GGA-PBE predicts that Li$_2$Sr$_4$Mn$_3$P$_6$ (space group Cmcm, #63) has a net moment of 0.00 μB/atom.
GGA-PBEsol gives CaLu$_2$CrO$_6$ (space group R$\bar{3}$, #148) (cell parameters taken from CaLa$_2$CrO$_6$) a net moment of 0.20 μB/atom.
r²SCAN gives Rb$_3$ScV$_2$O$_8$ (space group P$\bar{3}$m1, #164) a net moment of 0.00 μB/atom.
GGA-PBEsol predicts that Zr2VRu3Si3 (space group Amm2) (-1% biaxial strain in the (001) plane) has a net moment of 0.12 μB/atom.
PBE+U predicts that EuCo4Ni6Si2 (space group P4/nmm) has a net moment of 0.04 μB/atom.
r²SCAN predicts that CaCu5-type LaCo5 (space group P6/mmm) has a net moment of 1.29 μB/atom. Experimentally, LaCo5 (P6/mmm) has a saturation moment per atom of 1.18 μB (CaCu5 type, 4.2 K).
LDA gives NiCdO$_4$ (space group Amm2, #38) a net moment of 0.00 μB/atom.
HSE gives RuWO5 (space group I4mm) (+2.25% shear strain between [100] and [001]) a net moment of 0.29 μB/atom.